formula & symmetry & theory & result \\
\hline
C7H7IN2O3 & P-1 & r2SCAN+rVV10 & mean Bader charge (C) 0.26 e; mean Bader charge (H) 0.19 e; mean Bader charge (O) -0.75 e; mean Bader charge (N) -0.51 e; mean Bader charge (I) 0.15 e \\
Ba$_4$Ta$_2$WO$_{12}$ & R3m & DFT (r2SCAN) & mean Bader charge (Ba) 1.62 e; mean Bader charge (Ta) 2.94 e; mean Bader charge (W) 3.06 e; mean Bader charge (O) -1.28 e \\
Sr$_2$AmVO$_6$ & Fm$\bar{3}$m & DFT (r2SCAN) & mean Bader charge (Sr) 1.64 e; mean Bader charge (Am) 2.15 e; mean Bader charge (V) 2.29 e; mean Bader charge (O) -1.29 e \\
ZrTi2Te4 & C2/m & r2SCAN+rVV10 & mean Bader charge (Zr) 1.49 e; mean Bader charge (Ti) 1.33 e; mean Bader charge (Te) -1.04 e \\